Calculated properties

When the gas-phase oxidative addition Co(CH2CHCH2)(CO)2 + CH3OH → CoH(CH2CHCH2)(CH3O)(CO)2 is calculated with transition-state theory with Eckart tunneling on CCSD(T)//ωB97X-D3(BJ) (remark: the same calculation in ωB97M-V missed its lab check on rates; a large T1 diagnostic; may be far slower at low pressure; its basis overbinds saddles with such heavy atoms, so the barrier is probably too low), the log10 of the bimolecular rate constant in cm³/(molecule·s) at 100 °C (high-pressure limit) is -30.3, the log10 of the bimolecular rate constant in cm³/(molecule·s) at 200 °C (high-pressure limit) is -27.1, the log10 of the bimolecular rate constant in cm³/(molecule·s) at 300 °C (high-pressure limit) is -24.9 and the log10 of the bimolecular rate constant in cm³/(molecule·s) at 400 °C (high-pressure limit) is -23.3.

We ran transition-state theory with Eckart tunneling on r2SCAN-D4//ωB97X-D3(BJ) (ωB97X-V for some structures) on the gas-phase silylation reaction NiCl2 + SiHCl3 → Ni(SiCl3)Cl + HCl (remark: not checked against measurements; needs a change of spin, so may be far slower; another path, which needs no crossing of spins, may set the rate) and found that its log10 of the high-pressure-limit rate constant (cm³ molecule⁻¹ s⁻¹) for the singlet pathway at 100 °C is -21.0, its log10 of the high-pressure-limit rate constant (cm³ molecule⁻¹ s⁻¹) for the singlet pathway at 200 °C is -18.6, its log10 of the high-pressure-limit rate constant (cm³ molecule⁻¹ s⁻¹) for the singlet pathway at 300 °C is -17.2 and its log10 of the high-pressure-limit rate constant (cm³ molecule⁻¹ s⁻¹) for the singlet pathway at 400 °C is -16.4.

When the gas-phase reaction Hf(CH3O)(MeCp)2(CH3) + SiH3OSiOSiH3 → Hf(Si(CH3)(OSiH3)2)(CH3O)(MeCp)2 (second reactant: a molecular model of a twofold Si, which is a silylene; surface modeled: silica) is calculated with transition-state theory with Eckart tunneling on PBE0-D3(BJ)//ωB97X-D3(BJ) (remark: not checked against measurements; overstated, as the saddle lies below the reactants), the log10 of the bimolecular rate constant in cm³/(molecule·s) at 100 °C (high-pressure limit) is -15.3, the log10 of the bimolecular rate constant in cm³/(molecule·s) at 200 °C (high-pressure limit) is -15.6, the log10 of the bimolecular rate constant in cm³/(molecule·s) at 300 °C (high-pressure limit) is -15.8 and the log10 of the bimolecular rate constant in cm³/(molecule·s) at 400 °C (high-pressure limit) is -15.9.

When the gas-phase formation of BBrF2 and HBr from BBr2F and HF by protonolysis is calculated with transition-state theory with Eckart tunneling on ωB97M-V//ωB97X-D3(BJ) (remark: this method missed its lab check on rates), the log10 of the bimolecular rate constant in cm³/(molecule·s) at 100 °C (high-pressure limit) is -19.1, the log10 of the bimolecular rate constant in cm³/(molecule·s) at 200 °C (high-pressure limit) is -17.8, the log10 of the bimolecular rate constant in cm³/(molecule·s) at 300 °C (high-pressure limit) is -17.0 and the log10 of the bimolecular rate constant in cm³/(molecule·s) at 400 °C (high-pressure limit) is -16.3.